Computed values

With hybrid DFT (HSE06), we obtain for orthorhombic CoNi2(001) in Immm, No. 71 (11.0 Å slab) (remark: doubtful: the cells may be in different spin or electronic states, so their differences needn't come from the stated change) a magnetic moment per atom of 1.20 μB/atom. Calculations on orthorhombic N2Zr3(010) in Immm, No. 71 (9.0 Å slab) with hybrid DFT (HSE06) yield a computed Eg of 0.00 eV. With hybrid DFT (HSE06), we obtain for a sheet of Ag2MoBr6 in R-3 (1 layer) a magnetic moment per atom of 0.22 μB/atom. With GFN1-xTB (tight binding), we obtain for Te at the Se position (site 4 of 7) in monoclinic SSe7TaW3 in Cm, No. 8 (Te doping level: 7.14%) (remark: doubtful: the cells may differ in a second way, such as a distortion that only some of them made, so their differences needn't come from the stated change) a DOS near EF (about ±0.4 eV) of 0.242 states/eV per atom. Calculations on Hg at the Zn position (next to 12 Zn) in cubic VZn7 in Fm-3m, No. 225 (substitution level 1/28) with hybrid DFT (HSE06) (remark: doubtful) yield a substitutional energy of -0.71 eV. With DFT (PBEsol), we obtain for monoclinic Ag7Sn3 in C2/m, No. 12 an incompressibility of 93 GPa. With DFT (r2SCAN), we obtain for K5RbBr6 in Cm a VRH shear modulus G of 7.62 GPa, an E_Hill of 19.59 GPa, a mixing enthalpy with respect to R3m RbBr and R3m KBr of 0.607 meV/atom, a Poisson's ratio (Voigt–Reuss–Hill average) of 0.285, a speed of sound (longitudinal, polycrystalline) of 2.992 km/s and a transverse wave speed cT in a polycrystalline solid of 1.639 km/s. With DFT (r2SCAN), we obtain for Zn at the Al position in MoSi2-type AlAu2 in I4/mmm, No. 139 (substitution level 1/16) a cell parameter a of 3.324 Å, a c-axis lattice parameter of 8.895 Å, an average nearest-neighbor distance at the 14-coordinate dopant site of 2.950 Å and a volume change per atom of 0.019 %. With hybrid DFT (HSE06), we obtain for P substituting for Mg in MgAl2O4 in Cmcm (1 in 10) a computed largest spacing between adjacent energy levels near the Fermi level of 2.800 eV, a computed energy gap between occupied and unoccupied states of 2.800 eV, a net spin magnetisation per cell of 1 μ_B and a largest atomic spin magnetic moment of 0.267 μ_B. With HSE06+D3, we obtain for monoclinic BiSb3Se4Te2 in Cm, No. 8 a computed lowest direct bandgap of 1.032 eV. Calculations on rhombohedral Mo4NbRu2Ti(11-20) in R-3m, No. 166 (6.6 Å slab) with hybrid DFT (HSE06) yield a computed Eg of 0.00 eV. With HISS, we obtain for V substituting for W (next to 5 S and 1 Te) in a sheet of W2S3Te (1 in 12) (remark: doubtful) an IP of 6.23 eV. Calculations on B2 IrSc(110) (9.0 Å slab) with rVV10 (remark: doubtful) yield an electron work function of 4.47 eV. With PET-OMat-S (machine-learned potential), we obtain for orthorhombic AuGa(100) in Pnma, No. 62 (9.1 Å slab) a surface energy per unit area of 0.66 J m⁻². With r²SCAN+SOC, we obtain for trigonal As2CaCu2(11-20) in P-3m1, No. 164 (6.0 Å slab) a DOS near EF (about ±0.2 eV) of 0.723 states/eV per atom. Calculations on tetragonal NiP2Y(100) in I-4m2, No. 119 (9.4 Å slab) with r²SCAN+rVV10 yield a DOS near EF (about ±0.2 eV) of 0.446 states/eV per atom.